1. wurtzite Al0.67Sc0.33N with As on 4.17% of the anion sites, stress-free, one quasi-random Al32Sc16N46As2 cell, lowest unconstrained path found for polarization reversal in 48 formula units: PBEsol (remark: not checked against measurements) switching barrier E_b 64.0 meV per formula unit
2. HfSiO4 (I41/amd), P on Si's site next to Ti on Hf's site, charge -2, spin 1/2, about C1 symmetry, nucleus: Hf with 8 O at 2.10 to 2.30 Å, 3.65 Å from the atom with the most spin: HSE06 (remark: hardly checked against measurements for such a metal; the isotropic part lacks core polarization) ¹⁷⁷Hf principal hyperfine coupling constant (smallest in magnitude) 4.82 MHz, ¹⁷⁷Hf HFC principal value A_ii (second largest in magnitude) 4.90 MHz, hafnium-177 hyperfine interaction tensor eigenvalue farthest from zero 5.97 MHz
3. amorphous HfO₂ film on a monolayer of MoS₂, O vacancy with added F (charge +1; 1.0 Å into the amorphous HfO2 from the interface; nearest its centre are F at 0.0 Å, Hf at 2.1 Å and Hf at 2.2 Å) in a stack: PBEsol on HSE06+D3(BJ) geometries (remark: atoms' shifts narrowly missed their lab check; one small model of the interface) initial-state Hf 4f BE with the defect minus that without it, for one atom 2.1 Å from the defect center 0.67 eV, initial-state Hf 4f BE with the defect minus that without it, for one atom 2.2 Å from the defect center 0.60 eV, initial-state O 1s BE with the defect minus that without it, for one atom 2.6 Å from the defect center 0.35 eV, initial-state O 1s BE with the defect minus that without it, for one atom 2.7 Å from the defect center 0.36 eV, initial-state O 1s BE with the defect minus that without it, for one atom 2.9 Å from the defect center 0.35 eV, initial-state S 2p BE with the defect minus that without it, for one atom 2.9 Å from the defect center 0.11 eV
4. the aqueous cleavage of the Si-O bond of Si(OH)3-OGe(OH)3 (a cluster model of SiGe's oxide) by HO2⁻ (keeping its O-O bond), 3 further explicit waters, etchant at 1 mol/L, associative path: PBE0-D3(BJ)/SMD//B3LYP-D4 (remark: this method missed its lab check) Gibbs energy of activation at 25 °C taken as the largest increase from the reactants or any preceding minimum 58.9 kJ/mol, log10 of the reaction rate per bond in 1/s from the Eyring equation at 25 °C with 1 M etchant 2.5
5. wurtzite AlN, iron on the aluminum site (FeAl), charge 0, spin 5/2, about C3v symmetry, nucleus: Al with 4 N at 1.88 to 1.90 Å, 3.12 Å from the atom with the most spin, mean of 9 alike: HSE06 ²⁷Al C_Q 1.76 MHz, asymmetry parameter η 0.41, integrated spin magnetization in the atom's Voronoi volume 0.010 electrons, s contribution to the site's PAW-sphere spin magnetisation 0.002 electrons, l = 1 component of the spin population in the atom's PAW sphere 0.003 electrons, N_d↑ − N_d↓ in the atom's PAW sphere 0.003 electrons
6. reaction Al(CH2CHCH2)(N(CH3)2)* → Al(N(CH3)2)* + CH2CHCH2* on Al-terminated NiAl(100): rev-vdW-DF2 (remark: this method missed its lab check) E_a from the adsorbed reactant 0.79 eV
7. (101) surface of α-cristobalite SiO₂ with 4.9 Q³ silanols/nm², band of the O-H stretch of weakly hydrogen-bonded OH bonded to Si (the lower in wavenumber of 2 such; one mode per cell) at the reacting site before the step O-SiMe3* + HfCl4 → O-HfCl3* + SiMe3Cl (earlier: SiMe3(NMe2) binds at O-H and loses NMe2 as HNMe2), 1.6 nm² per periodic cell: r²SCAN+rVV10 (remark: such values missed their lab check in r2SCAN+rVV10) vibrational frequency in the harmonic approximation 3696 1/cm, harmonic frequency with H replaced by D 2692 1/cm
8. molybdenum impurity at the Σ5 (210)[001] symmetric tilt boundary in fcc copper, substituted for Cu, areal solute concentration 1.17 atoms/nm²: r2SCAN (remark: the functionals differ on the solute's moment) μ(Mo solute) 1.36 Bohr magnetons
9. initially bare Si(100), with buckled dimers (p(2×2)), after adsorbing 1.7 N per nm², reaction 1/2 N2(g) → N(surface), 1.18 nm² cell: HSE06//r²SCAN+rVV10 (remark: r2SCAN+rVV10 missed its lab check on metals; a rebuilt layer, which a real surface needn't reach) avg. reaction energy, zero to current coverage -1.06 eV
10. bare (110)-oriented molybdenum surface, surface Mo atom (bonded to 10 Mo, and to B of the adsorbate; level with the adsorbate-free surface's top heavy atom) beside the adsorbed product of the step B2H6 → H* + B2H5* (B2H6 dissociates at its B-H bond), adsorption density 0.89 nm⁻²: r²SCAN+rVV10 (remark: the product may have lower forms) minimum bond distance r_min(Mo–Mo) 2.67 angstrom, largest bond length d(Mo–Mo) 3.16 angstrom, Mo–B(ads) bond length 2.35 angstrom
11. amorphous gallium-zinc oxide (2:1 Ga:Zn), O atom (bonded to 2 Ga and 1 Zn; 2.53 Å from the defect) at an O vacancy (charge +2; the missing O was bonded to 3 Ga; nearest metals Ga at 2.7 Å, Ga at 2.7 Å, Ga at 3.3 Å, Zn at 3.3 Å and Ga at 3.3 Å): HSE06 on r²SCAN geometries (remark: such values missed their lab check; a learned potential made the glass) ¹⁷O quadrupolar coupling constant C_Q 4.13 MHz
12. Si₀.₅Ge₀.₅(100) with OH on each dimer's Si and H on its Ge, alternating sides along the row, recoil ejection of GeH from the surface, kick along the outward normal to the group GeH as a whole, which has 2 Ge-Ge and 1 Ge-Si bonds to the surface and whose Ge lies 2.09 Å below the highest atom, 1.22 nm² cell at 0 K, one trajectory after a recoil of 8.068 eV, the departing fragment being the kicked atoms with any ligands that hung on them, less any that have broken away: r²SCAN molecular dynamics greatest force pulling the departing fragment back 4.08 eV/Å, vertical rise of the escaping fragment at the force maximum 1.07 angstrom
13. corundum (Al₂O₃), pair made of germanium on the aluminum site and calcium on the aluminum site (GeAl–CaAl), spin-1/2 center with charge +1 and roughly C1 symmetry: r²SCAN on HSE06 geometries total spin population on the Al atoms -0.01 electrons, total spin population on the Ca atoms 0.01 electrons, total spin population on the Ge atoms 0.00 electrons, total spin population on the O atoms 1.00 electrons
14. the reaction Rh(acac)(CO)2* + O* → Rh(CH3C(O)CHC(CH2)O)(CO)2* + OH* on Rh(100), acac: acetylacetonate: optB88-vdW//rev-vdW-DF2 (remark: the same calculation in rev-vdW-DF2 missed its lab check) E_act vs. separately adsorbed reactants 0.99 eV
15. hydroxyl-covered monoclinic HfO₂(1̄11) with OH densities of 2.3 nm⁻² (terminal) and 2.3 nm⁻² (bridging), N atom (in C6H17HfN3; bonded to 2 C and Hf, and to Hf of the surface; N-C 1.38 to 1.47 Å, N-Hf 2.25 Å, N-surface Hf 2.39 Å) of the adsorbed product of the step O-Hf(NMe2)3* + O → O-Hf(NMe2)2(NMeCH2)* + OH (earlier: Hf(NMe2)4 binds at O-H and loses NMe2 as HNMe2), adsorption density 0.76 nm⁻²: HSE06 ΔSCF on r²SCAN+rVV10 geometries (remark: its lab check passed, but had no case like this; the product may have lower forms) N 1s core-level binding energy (CLBE, from the surface's pre-adsorption vacuum level, aligned to one measured peak) 403.72 eV
16. Si₀.₅Ge₀.₅ grown pseudomorphically on Si(001), Si atom (bonded to 3 Si at 2.33 to 2.35 Å and 1 Ge at 2.39 Å; 3.2 Å from the defect's centre; 6.3 Å into the Si0.5Ge0.5 from the interface) at interstitial H (charge +1; 8.3 Å into the Si0.5Ge0.5 from the interface) in a stack: PBEsol ΔSCF on HSE06 geometries (remark: atoms' shifts narrowly missed their lab check; one small model of the interface; the frozen core made Si's shifts 12% too large in test molecules) Si 2p XPS chemical shift relative to the average binding energy inside defect-free Si₀.₅Ge₀.₅ 0.26 eV, initial-state part of ΔE_B(Si 2p) w.r.t. the mean E_B of interior sites in Si₀.₅Ge₀.₅ with the defect absent 0.24 eV, Si 2p CLS, final-state term (zero at the mean line inside defect-free Si₀.₅Ge₀.₅) 0.02 eV